Computed values

| Compound | System | Functional | Remark | Zn 1s XPS binding energy shift (initial-state approximation) referenced to the mean of all Zn sites in the defect-free film [eV] | Zn 1s binding energy shift without final-state effects, relative to the same atom in the absence of the defect [eV] |
|---|---|---|---|---|---|
| non-crystalline In–Ga–Zn oxide with [In]:[Ga]:[Zn] = 1:3:6 | Zn atom (bonded to 4 O; 3.69 Å from the defect) at an O vacancy (charge 0; the missing O was bonded to 1 Ga and 2 Zn; nearest metals Ga at 1.5 Å, Zn at 1.6 Å, Zn at 2.6 Å, Ga at 2.9 Å and Zn at 3.7 Å) | DFT (r2SCAN) | not checked against measurements; a learned potential made the glass; includes a lasting rearrangement of the glass; with the core hole its sign may differ | 0.10 | -0.40 |
| amorphous InGaZnO4 quenched at 270 K/ps | Zn atom (neighbours O at 1.89, 1.90, 2.02 and 2.10 Å; nearest metal Ga at 2.73 Å; 2.56 Å from the defect) at interstitial H (charge +1; as a hydroxyl; nearest metals Ga at 2.4 Å, Zn at 2.4 Å, Zn at 2.6 Å, Zn at 2.9 Å and Zn at 3.2 Å) | DFT (r2SCAN) | not checked against measurements; a learned potential made the glass; without the cell's charged background, about 0.2 eV higher per unit of positive charge; with the core hole its sign may differ | 0.23 | 0.50 |
| amorphous In-Zn-O with In:Zn = 1:3 | Zn atom (bonded to 3 O; to 4 O without the defect; 2.52 Å from the defect) at an O vacancy holding one H (charge +1; as H on metal; the missing O was bonded to 1 In and 3 Zn; nearest metals Zn at 1.9 Å, Zn at 1.9 Å, Zn at 2.5 Å, In at 2.7 Å and In at 3.3 Å) | DFT (r2SCAN) | not checked against measurements; a learned potential made the glass; the structure isn't a minimum in HSE06; without the cell's charged background, about 0.2 eV higher per unit of positive charge; with the core hole its sign may differ | 0.91 | 0.81 |
| non-crystalline In–Ga–Zn oxide with [In]:[Ga]:[Zn] = 1:1:2 | Zn atom (with a share of the trapped electrons; neighbours O at 1.91, 1.98 and 2.08 Å; nearest metal Zn at 2.61 Å; 4.59 Å from the defect) at interstitial H (charge -1; as a hydroxyl; nearest metals In at 2.5 Å, In at 2.6 Å, Zn at 2.6 Å, Zn at 2.8 Å and In at 2.9 Å) | DFT (r2SCAN) | not checked against measurements; a learned potential made the glass; metals trap two of the electrons, and in HSE06 such forms are almost never as stable as charge +1; without the cell's charged background, about 0.2 eV higher per unit of positive charge; with the core hole its sign may differ | 0.37 | 0.84 |
| amorphous Ga-Zn-O with Ga:Zn = 1:1 | Zn atom (neighbours O at 1.93, 1.94, 1.96 and 2.33 Å; nearest metal Zn at 2.89 Å; 2.58 Å from the defect) at interstitial H (charge +1; as a hydroxyl; nearest metals Ga at 2.4 Å, Ga at 2.6 Å, Zn at 2.6 Å, Zn at 2.6 Å and Zn at 2.6 Å) | DFT (r2SCAN) | not checked against measurements; a learned potential made the glass; includes a lasting rearrangement of the glass; without the cell's charged background, about 0.2 eV higher per unit of positive charge; with the core hole its sign may differ | 0.80 | 0.49 |
| amorphous In-Ga-Zn oxide (In:Ga:Zn = 5:1:3) | Zn atom (bonded to 5 O; 2.35 Å from the defect) at interstitial H (charge -1; as a hydroxyl; nearest metals Zn at 2.4 Å, In at 2.5 Å, In at 2.6 Å, In at 2.9 Å and In at 3.1 Å) | DFT (r2SCAN) | not checked against measurements; a learned potential made the glass; it may ionize in a larger cell; metals trap two of the electrons, and in HSE06 such forms are almost never as stable as charge +1; includes a lasting rearrangement of the glass; without the cell's charged background, about 0.2 eV higher per unit of positive charge; with the core hole its sign may differ | 0.06 | 0.25 |